Simulation summary

We ran DFT (LDA) on tetragonal Hf0.5Zr0.5O2 in P42/nmc with P at 12.5% of the cation sites and cation vacancies at 3.12% of the cation sites for charge neutrality (0 GPa, Zr14Hf13P4O64 quasirandom supercell, single configuration) (remark: not checked against measurements; the tetragonal cell is distorted, and is tetragonal only on average) and found that its shortest edge of the pseudocubic cell is 4.986 Å, its middle edge of the pseudocubic cell is 4.993 Å and its longest edge of the pseudocubic cell is 5.196 Å.
When antipolar o-Hf0.5Zr0.5O2 (Pbca) with 6.25% La cation substitution compensated by 1.56% vacancies on the O sublattice (in-plane cell vectors of the polar phase's (001) plane scaled by 0% biaxial strain, own orientation of lowest energy, one special quasi-random Hf15Zr15La2O63 cell) is calculated with DFT (r2SCAN) (remark: not checked against measurements), the shortest edge of the pseudocubic cell is 5.078 Å, the middle edge of the pseudocubic cell is 5.111 Å and the longest edge of the pseudocubic cell is 5.298 Å.
When non-polar orthorhombic (Pbcn) HfO2 with Sr on 6.25% of the cation sites and compensating vacancies on 3.12% of the O sites, with the dopants filling adjacent cation planes in turn, normal to the polar phase's b axis (stress-free, Hf30Sr2O62 cell) is calculated with DFT-PBEsol (remark: not checked against measurements), the shortest edge of the pseudocubic cell is 4.961 Å, the middle edge of the pseudocubic cell is 5.217 Å and the longest edge of the pseudocubic cell is 5.665 Å.
When monoclinic Hf0.5Zr0.5O2, space group P21/c, doped with strontium (6.25% of cation sites) and containing 3.12% compensating oxygen vacancies (in-plane cell vectors of the polar phase's (111) plane scaled by +2% biaxial strain, own orientation of lowest energy, one special quasi-random Hf15Zr15Sr2O62 cell) is calculated with r2SCAN+rVV10 (remark: not checked against measurements), the shortest edge of the pseudocubic cell is 4.979 Å, the middle edge of the pseudocubic cell is 5.154 Å and the longest edge of the pseudocubic cell is 5.335 Å.
We ran hybrid DFT (HSE06) on monoclinic (P21/c) HfO2 with Sc on 6.25% of cation sites and F on 3.12% of anion sites (0 GPa, Hf30Sc2O62F2 quasirandom supercell, single configuration) (remark: not checked against measurements) and found that its shortest edge of the pseudocubic cell is 5.131 Å, its middle edge of the pseudocubic cell is 5.168 Å and its longest edge of the pseudocubic cell is 5.303 Å.
When monoclinic (P21/c) ZrO2 with N on 3.12% of the anion sites and H on 3.12% of the anion sites (stress-free, Zr32O60N2H2 cell) is calculated with r2SCAN+rVV10 (remark: not checked against measurements), the shortest edge of the pseudocubic cell is 5.145 Å, the middle edge of the pseudocubic cell is 5.217 Å and the longest edge of the pseudocubic cell is 5.310 Å.
When tetragonal (P42/nmc) HfO2 with Lu on 6.25% of the cation sites and Ta on 6.25% of the cation sites (stress-free, one quasi-random Hf28Lu2Ta2O64 cell) is calculated with DFT (r2SCAN) (remark: not checked against measurements; the tetragonal cell is distorted, and is tetragonal only on average), the shortest edge of the pseudocubic cell is 5.076 Å, the middle edge of the pseudocubic cell is 5.076 Å and the longest edge of the pseudocubic cell is 5.210 Å.
When Ca-doped, O-deficient tetragonal HfO2 (P42/nmc) with Ca on 3.12% of cation sites and compensating vacancies on 1.56% of O sites (0 GPa, Hf31CaO63 quasirandom supercell, single configuration) is calculated with DFT-PBEsol (remark: not checked against measurements), the shortest edge of the pseudocubic cell is 5.059 Å, the middle edge of the pseudocubic cell is 5.060 Å and the longest edge of the pseudocubic cell is 5.159 Å.
We ran DFT-PBEsol on Ce:ZrO2 in the antipolar Pbca phase, 6.25 cation% Ce (in-plane cell vectors of the polar phase's (001) plane scaled by -2% biaxial strain, own orientation of lowest energy, one special quasi-random Zr30Ce2O64 cell) (remark: not checked against measurements) and found that its shortest edge of the pseudocubic cell is 4.976 Å, its middle edge of the pseudocubic cell is 5.168 Å and its longest edge of the pseudocubic cell is 5.273 Å.
We ran hybrid DFT (HSE06) on monoclinic (P21/c) Hf0.5Zr0.5O2 with Al on 6.25% of the cation sites and Ta on 6.25% of the cation sites (stress-free, one quasi-random Hf14Zr14Al2Ta2O64 cell) (remark: not checked against measurements) and found that its shortest edge of the pseudocubic cell is 5.106 Å, its middle edge of the pseudocubic cell is 5.131 Å and its longest edge of the pseudocubic cell is 5.311 Å.
We ran DFT (LDA) on Cr-doped, O-deficient tetragonal Hf0.5Zr0.5O2 (P42/nmc) with Cr on 6.25% of cation sites and compensating vacancies on 1.56% of O sites (0 GPa, Hf15Zr15Cr2O63 quasirandom supercell, single configuration) (remark: not checked against measurements; the tetragonal cell is distorted, and is tetragonal only on average) and found that its shortest edge of the pseudocubic cell is 5.017 Å, its middle edge of the pseudocubic cell is 5.033 Å and its longest edge of the pseudocubic cell is 5.117 Å.
We ran DFT (LDA) on monoclinic (P21/c) Hf0.5Zr0.5O2 with Cr on 18.8% of the cation sites and compensating vacancies on 4.69% of the O sites (stress-free, one quasi-random Hf13Zr13Cr6O61 cell) (remark: not checked against measurements) and found that its shortest edge of the pseudocubic cell is 5.044 Å, its middle edge of the pseudocubic cell is 5.062 Å and its longest edge of the pseudocubic cell is 5.205 Å.
When the tetragonal P42/nmc phase of HfO2 in which aluminum replaces 12.5% of the cations, filling consecutive cation planes normal to the polar phase's b axis one at a time, and 3.12% of the oxygen atoms are removed for charge balance (unstrained Hf28Al4O62 supercell) is calculated with DFT (r2SCAN) (remark: not checked against measurements), the shortest edge of the pseudocubic cell is 5.014 Å, the middle edge of the pseudocubic cell is 5.057 Å and the longest edge of the pseudocubic cell is 5.124 Å.
We ran DFT (LDA) on lutetium and niobium co-doped tetragonal-phase HfO2 (P42/nmc), at 3.12% and 3.12% of cation sites, respectively (0 GPa, Hf30LuNbO64 quasirandom supercell, single configuration) (remark: not checked against measurements) and found that its shortest edge of the pseudocubic cell is 5.005 Å, its middle edge of the pseudocubic cell is 5.010 Å and its longest edge of the pseudocubic cell is 5.104 Å.
We ran DFT-PBEsol on gadolinium–cerium co-doped tetragonal Hf0.5Zr0.5O2 (P42/nmc), on 12.5% and 6.25% of cation sites respectively, with 3.12% of O sites vacant as compensation (0 GPa, Hf13Zr13Gd4Ce2O62 quasirandom supercell, single configuration) (remark: not checked against measurements; the tetragonal cell is distorted, and is tetragonal only on average; nearer to cubic than to tetragonal) and found that its shortest edge of the pseudocubic cell is 5.135 Å, its middle edge of the pseudocubic cell is 5.147 Å and its longest edge of the pseudocubic cell is 5.151 Å.
When monoclinic Hf0.5Zr0.5O2, space group P21/c, doped with lanthanum (12.5% of cation sites) and containing 3.12% compensating oxygen vacancies (in-plane cell vectors of the polar phase's (001) plane scaled by +2% biaxial strain, own orientation of lowest energy, one special quasi-random Hf14Zr14La4O62 cell) is calculated with r2SCAN+rVV10 (remark: not checked against measurements), the shortest edge of the pseudocubic cell is 5.200 Å, the middle edge of the pseudocubic cell is 5.214 Å and the longest edge of the pseudocubic cell is 5.393 Å.
When the monoclinic P21/c phase of HfO2 with 3.12% uncompensated vacancies on the O sublattice (sharing the in-plane lattice of the polar phase's (001) film at 0% biaxial strain, in the orientation where its own energy is lowest, Hf32O62 computational cell) is calculated with r2SCAN+rVV10 (remark: not checked against measurements), the shortest edge of the pseudocubic cell is 5.015 Å, the middle edge of the pseudocubic cell is 5.230 Å and the longest edge of the pseudocubic cell is 5.231 Å.
When tetragonal (P42/nmc) ZrO2:Y,F with Y at a cation-site fraction of 6.25% and F at an anion-site fraction of 3.12% (0 GPa, Zr30Y2O62F2 quasirandom supercell, single configuration) is calculated with DFT (LDA) (remark: not checked against measurements), the shortest edge of the pseudocubic cell is 5.049 Å, the middle edge of the pseudocubic cell is 5.052 Å and the longest edge of the pseudocubic cell is 5.124 Å.
We ran hybrid DFT (HSE06) on monoclinic Hf0.5Zr0.5O2, space group P21/c, doped with dysprosium (12.5% of cation sites) and containing 3.12% compensating oxygen vacancies (0 GPa, Hf14Zr14Dy4O62 quasirandom supercell, single configuration) (remark: not checked against measurements) and found that its shortest edge of the pseudocubic cell is 5.185 Å, its middle edge of the pseudocubic cell is 5.215 Å and its longest edge of the pseudocubic cell is 5.338 Å.
When tetragonal (P42/nmc) Hf0.5Zr0.5O2 with Y on 6.25% of the cation sites and compensating vacancies on 1.56% of the O sites (clamped to the polar phase's (111) plane at 0% biaxial strain, in its own lowest orientation, one quasi-random Hf15Zr15Y2O63 cell) is calculated with DFT (r2SCAN) (remark: not checked against measurements), the shortest edge of the pseudocubic cell is 5.092 Å, the middle edge of the pseudocubic cell is 5.103 Å and the longest edge of the pseudocubic cell is 5.201 Å.
We ran DFT-PBEsol on antipolar o-ZrO2 (Pbca) with 3.12% Ba cation substitution compensated by 1.56% vacancies on the O sublattice (in-plane cell vectors of the polar phase's (111) plane scaled by +3% biaxial strain, own orientation of lowest energy, one special quasi-random Zr31BaO63 cell) (remark: not checked against measurements) and found that its shortest edge of the pseudocubic cell is 5.114 Å, its middle edge of the pseudocubic cell is 5.158 Å and its longest edge of the pseudocubic cell is 5.333 Å.
We ran DFT (r2SCAN) on monoclinic HfO2, space group P21/c, doped with ytterbium (12.5% of cation sites) and containing 3.12% compensating oxygen vacancies (0 GPa, Hf28Yb4O62 quasirandom supercell, single configuration) (remark: not checked against measurements) and found that its shortest edge of the pseudocubic cell is 5.167 Å, its middle edge of the pseudocubic cell is 5.189 Å and its longest edge of the pseudocubic cell is 5.327 Å.
We ran DFT-PBEsol on ZrO2 in the tetragonal P42/nmc phase with 6.25% tin substitution on the cation sublattice (0 GPa, Zr30Sn2O64 quasirandom supercell, single configuration) (remark: not checked against measurements) and found that its shortest edge of the pseudocubic cell is 5.071 Å, its middle edge of the pseudocubic cell is 5.072 Å and its longest edge of the pseudocubic cell is 5.192 Å.
We ran DFT-PBEsol on Sr-doped, O-deficient tetragonal Hf0.5Zr0.5O2 (P42/nmc) with Sr on 3.12% of cation sites and compensating vacancies on 1.56% of O sites (in-plane cell vectors of the polar phase's (111) plane scaled by +3% biaxial strain, own orientation of lowest energy, one special quasi-random Zr16Hf15SrO63 cell) (remark: not checked against measurements; the tetragonal cell is distorted, and is tetragonal only on average) and found that its shortest edge of the pseudocubic cell is 5.116 Å, its middle edge of the pseudocubic cell is 5.157 Å and its longest edge of the pseudocubic cell is 5.224 Å.